Calculated properties

| compound | symmetry | system | theory | m$_e$* [mₑ] |
|---|---|---|---|---|
| SnSiO$_4$ | P2$_1$/c | -1.2% biaxial strain in the (001) plane | r2SCAN | 0.32 |
| Sn3GeSi2N8 | Imm2 | -0.8% biaxial strain in the (010) plane | PBEsol | 0.20 |
| Sn$_3$GeO$_4$ | C2/m | at 4.5 GPa | GLLB-SC | 0.33 |
| HgZn$_5$Se$_6$ | Pm | +2% biaxial strain in the (001) plane | mBJ | 0.18 |